Computed values

* W₁₂In₁₁CoO₄₈ (space group Cmmm, No. 65): r2SCAN+U (remark: the magnetic order is undecided) net moment 0.19 μB per atom
* gamma-Ca₂GeO₄: r2SCAN (on a learned potential's structures, which DFT didn't relax again where its forces were small, with any size correction from that potential's own relaxations) migration barrier for interstitial H along the easiest path 0.39 eV
* HfZr5C5 (space group Cm): r2SCAN computed band gap 0.00 eV
* Ti₄Li₂O₉ (space group P3̄c1, No. 165): HSE06 computed least direct gap 4.77 eV, density 3.87 g/cm³, energy above competing phases 14 meV/atom
* Cs₂ZrB₂O₆ (space group R3̄m, No. 166): r2SCAN shear modulus 34 GPa, Young's modulus 81 GPa
* Cu₃Ca₂O₅(111) slab (space group Cmmm, No. 65): r2SCAN+rVV10 (remark: may be polar) surface energy 1.30 J/m²
* NbCo₃Li₂O₈ (space group R3̄m, No. 166): r2SCAN+rVV10 energy of formation -1.96 eV per atom
* Dy₅CsS₈ (space group C2/m, No. 12): HSE06 (remark: 4f levels left out) computed least direct gap 3.12 eV, computed band gap with spin-orbit coupling 2.95 eV